DFT results

reaction Ru(EtCp)(dmpd)* → Ru(EtCp)* + dmpd* on Ru(10-15) precovered with 5.9 NH per nm², 1.69 nm² cell, dmpd: 2,4-dimethylpentadienyl by harmonic transition-state theory on RPBE//rev-vdW-DF2 (remark: the layer rearranges into a higher form than its reference, and a lower one may exist; the search may have missed a lower arrangement of the layer; may be too fast, as any rise to the separated fragments isn't counted; the reactant is unbound in this method, so this means little) → log10(k_f/s⁻¹) at 200 °C 5.8, log10(k_f/s⁻¹) at 300 °C 7.0, log10(k_f/s⁻¹) at 400 °C 7.9